DFT results

We ran DFT-r2SCAN on P42/nmc tetragonal ZrO2 containing 6.25% aluminum and 6.25% vanadium on the metal sites (unstressed, disorder represented by a single Zr28Al2V2O64 quasirandom cell) (remark: the same calculation in r2SCAN+rVV10 missed its lab check; the tetragonal cell is distorted, and is tetragonal only on average) and found that its energy relative to the monoclinic phase is 0.4 meV per formula unit.